Computed values

gas-phase reaction Si(NMe2)3(OMe) → Si(NMe2)3 + OMe | ωB97M-V//PBE0-D3(BJ) (remark: not checked against measurements) | bond dissociation enthalpy at 298 K: 509.4 kJ/mol | Gibbs energy of reaction at 298 K and 1 bar: 453 kJ/mol | Gibbs energy of reaction at 500 K and 1 bar: 414 kJ/mol | Gibbs energy of reaction at 700 K and 1 bar: 375 kJ/mol